Computed values

monoclinic LiV3O6 (space group #14) by r2SCAN => max. atomic moment 1.32 μ_B, saturation magnetic polarisation Js 0.50 T, abs(P(EF)) 100 %, energy by which FM order is favored over the best competing order 8 meV per magnetic atom